r2SCAN+rVV10 predicts that Ta(110) on Ti-ended Ti2AlC(0001) (211 MAX structure) has an interface separation energy of 4.86 J/m^2, a work of adhesion (limited to the metal's work of cohesion) of 4.86 J/m^2, a contact angle θ of 45.7 deg and an interfacial separation of 2.50 Å. r2SCAN+rVV10 predicts that cubic TaN(100) deposited on TaRuSb(100) (remark: this method failed a lab check: work of separation) has a work of separation per unit area of 2.49 J/m^2. r2SCAN+rVV10 predicts that MgCl$_{2}$(0001) deposited on MgB$_{7}$(001) has a work of separation per unit area of 0.230 J/m^2, a closest atomic contact across the interface of 2.94 Å and an interface dipole Δ of -0.560 eV. r2SCAN+rVV10 predicts that CaF$_{2}$(110) deposited on LaTaO$_{4}$(001), coincidence cell 2 has a work of separation per unit area of 1.43 J/m^2, a closest atomic contact across the interface of 2.14 Å and an interface dipole Δ of -0.668 eV. r2SCAN+rVV10 gives NaF(100) deposited on GdVO$_{4}$(110) a work of separation per unit area of 0.529 J/m^2, a closest atomic contact across the interface of 2.25 Å and an interface dipole Δ of -2.01 eV. r2SCAN+rVV10 gives Al$_{4}$CO$_{4}$(010) deposited on tetragonal GeO$_{2}$(100) a work of separation per unit area of 1.32 J/m^2, a closest atomic contact across the interface of 1.70 Å and an interface dipole Δ of -1.20 eV. r2SCAN+rVV10 gives RbBr(100) deposited on CsPbF$_{3}$(100), coincidence cell 3 a work of separation per unit area of 0.262 J/m^2, a closest atomic contact across the interface of 2.74 Å and an interface dipole Δ of 0.599 eV. r2SCAN+rVV10 gives P-3m1 La2O2S(01-11) on P-3m1 La2O2Se(01-11) a work of separation per unit area of 1.52 J/m^2, a closest atomic contact across the interface of 2.42 Å and an interface dipole Δ of -0.206 eV. r2SCAN+rVV10 gives Al(100) deposited on SnTe(100) (remark: this method failed a lab check: work of separation) a work of separation per unit area of 0.784 J/m^2. r2SCAN+rVV10 gives AlInN$_{2}$(100) [wurtzite (11-20)] deposited on SiGe(110) a work of separation per unit area of 2.19 J/m^2, a closest atomic contact across the interface of 1.71 Å and an interface dipole Δ of -0.819 eV. r2SCAN+rVV10 gives MgBr$_{2}$(0001) deposited on ThO$_{2}$(111) a work of separation per unit area of 0.357 J/m^2, a closest atomic contact across the interface of 3.50 Å and an interface dipole Δ of -0.429 eV. r2SCAN+rVV10 predicts that BiOCl(001) deposited on Sr$_{2}$Ta$_{2}$O$_{7}$(010) has a work of separation per unit area of 0.435 J/m^2, a closest atomic contact across the interface of 2.95 Å and an interface dipole Δ of 0.151 eV. r2SCAN+rVV10 gives BaS(100) deposited on CsPbF$_{3}$(100) a work of separation per unit area of 0.441 J/m^2, a closest atomic contact across the interface of 2.68 Å and an interface dipole Δ of 1.46 eV. r2SCAN+rVV10 predicts that a Rh(001)/N-ended MoN(11$\bar{2}$0) stack has an interface separation energy of 3.03 J/m^2, a work of adhesion (limited to the metal's work of cohesion) of 3.03 J/m^2, a contact angle θ of 90.8 deg and an interfacial separation of 0.796 Å. r2SCAN+rVV10 gives MgO(100) deposited on PdS(001) a work of separation per unit area of 0.755 J/m^2, a closest atomic contact across the interface of 2.13 Å and an interface dipole Δ of -1.47 eV. r2SCAN+rVV10 predicts that Fm-3m CaF2(111) on P63/mmc WSe2(0001) has a work of separation per unit area of 0.250 J/m^2, a closest atomic contact across the interface of 3.07 Å and an interface dipole Δ of 0.183 eV. r2SCAN+rVV10 predicts that AgScO$_{2}$(0001) deposited on AgGaTe$_{2}$(103) has a work of separation per unit area of 1.41 J/m^2, a closest atomic contact across the interface of 1.87 Å and an interface dipole Δ of -2.21 eV. r2SCAN+rVV10 predicts that Au(111) deposited on BaWO$_{4}$(112), coincidence cell 3 (remark: this method failed a lab check: work of separation) has a work of separation per unit area of 0.533 J/m^2. r2SCAN+rVV10 predicts that CaO(100) deposited on BeS(100) has a work of separation per unit area of 1.76 J/m^2, a closest atomic contact across the interface of 1.55 Å and an interface dipole Δ of -2.86 eV. r2SCAN+rVV10 gives Mg$_{3}$Sb$_{2}$(0001) deposited on trigonal La$_{2}$O$_{3}$(0001) a work of separation per unit area of 1.10 J/m^2, a closest atomic contact across the interface of 2.00 Å and an interface dipole Δ of 0.724 eV. r2SCAN+rVV10 gives Cu(100) deposited on WC(10$\bar{1}$0) a work of separation per unit area of 3.59 J/m^2, a closest atomic contact across the interface of 1.91 Å and a contact potential difference of -0.862 eV. r2SCAN+rVV10 gives R-3m NaHF2(01-12) on P42/mnm SnO2(100) a work of separation per unit area of 1.17 J/m^2, a closest atomic contact across the interface of 2.18 Å and an interface dipole Δ of -2.99 eV. r2SCAN+rVV10 gives SrF$_{2}$(110) deposited on Ca$_{2}$Nb$_{2}$O$_{7}$(110) a work of separation per unit area of 0.626 J/m^2, a closest atomic contact across the interface of 2.10 Å and an interface dipole Δ of -1.29 eV. r2SCAN+rVV10 gives Na$_{2}$S(110) deposited on c-BN(110) a work of separation per unit area of 0.669 J/m^2, a closest atomic contact across the interface of 2.12 Å and an interface dipole Δ of -2.06 eV.